DFT results

## Zn7SeSTe5 [Cm]
DFT (r2SCAN) results
formation energy: -0.64 eV/atom

## monoclinic WGeSi$_2$O$_8$ [Pm]
DFT (PBE) results
formation energy: -2.11 eV/atom

## orthorhombic Hf$_3$N$_2$O$_3$ [Cmc2$_1$]
DFT (r2SCAN) results
formation energy: -3.02 eV/atom

## ZrTiH2 [Pmmm]
DFT (PBEsol) results
formation energy: -0.51 eV/atom